Calculated properties

HfZrCS in P6₃mc, neutral Hf vacancy defect (Vac(Hf)), 32-atom simulation cell by GGA-PBEsol → density of states within about 0.4 eV of the Fermi level 0.251 states/eV per atom
Ca₅Ir₃O₁₂ (calcium iridium oxide) in P6̄2m, Fe substitutional on Ir (Fe(Ir)), on 1 of 6 sublattice sites by LDA → density of states within about 0.4 eV of the Fermi level 0.612 states/eV per atom, spin polarisation near the Fermi level -1.32 %, net spin moment of the cell 3.593 μB, largest spin moment on one atom 2.991 μB
Hf₃TiAs₄ (hafnium titanium arsenide) in P3m1, Zr substitutional on Ti (Zr(Ti)), on 1 of 4 sublattice sites by GGA-PBEsol → density of states within about 0.4 eV of the Fermi level 0.345 states/eV per atom
HfZrTaSi₆ (hafnium zirconium tantalum silicide) in P2, Nb substitutional on Ta (Nb(Ta)), on 1 of 4 sublattice sites by HSE06 → density of states within about 0.4 eV of the Fermi level 0.221 states/eV per atom
UIr₂Si₂ (uranium iridium silicide) in I4/mmm, Hf substitutional on U (Hf(U)), on 1 of 6 sublattice sites by r²SCAN → density of states within about 0.4 eV of the Fermi level 0.418 states/eV per atom, spin polarisation near the Fermi level 5.11 %, net spin moment of the cell 2.329 μB, largest spin moment on one atom 2.264 μB
Ni₃ZnSi₂ (nickel zinc silicide) in P6/mmm, Pd substitutional on Ni (Pd(Ni)), on 1 of 18 sublattice sites by optB88-vdW → density of states within about 0.4 eV of the Fermi level 0.413 states/eV per atom
Au₂In₂BiSb (gold indium bismuth antimonide) in P4̄m2, Sn substitutional on In (Sn(In)) (site 1 of 2), dopant: Sn, 25% by r2SCAN+rVV10 → density of states within about 0.4 eV of the Fermi level 0.402 states/eV per atom
CaMg₁₄Zr intermetallic in P4/mmm, neutral Mg vacancy defect (Vac(Mg)) (site 2 of 5), 32-atom simulation cell by GGA-PBEsol → density of states within about 0.4 eV of the Fermi level 0.612 states/eV per atom
Mg₂YAu intermetallic in F4̄3m, neutral Mg-on-Y antisite defect (Mg(Y)), 32-atom simulation cell by r²SCAN → density of states within about 0.4 eV of the Fermi level 0.470 states/eV per atom
ZrPdPtSi₂ (zirconium palladium platinum silicide) in I4̄m2 by r²SCAN → density of states within about 0.4 eV of the Fermi level 0.506 states/eV per atom, energy of mixing from ZrPt2Si2 and ZrPd2Si2 in the I4/mmm structure -15.72 meV/atom
GeSiC3 in Cm, P substituting for C (site 6 of 6), 1 in 18 by LDA → density of states within about 0.4 eV of the Fermi level 0.133 states/eV per atom
MgAu₆ intermetallic in P4/mmm, In substitutional on Au (In(Au)) (8-fold site), on 1 of 24 sublattice sites by r²SCAN → density of states within about 0.4 eV of the Fermi level 0.282 states/eV per atom
Ba2Al3 in P-1, neutral Al vacancy (site 2 of 2), 30-atom cell by BLYP → density of states within about 0.4 eV of the Fermi level 0.627 states/eV per atom
LaNi2Al5 in Immm by BLYP → density of states within about 0.4 eV of the Fermi level 0.357 states/eV per atom
Sc₈Si₃Te₄Se in R3̄m by HSEsol → density of states within about 0.4 eV of the Fermi level 0.257 states/eV per atom
Sn₅Te₇ (tin telluride) in P3̄m1, Sb substitutional on Sn (Sb(Sn)) (site 3 of 3), dopant: Sb, 20% by rVV10 → density of states within about 0.4 eV of the Fermi level 0.590 states/eV per atom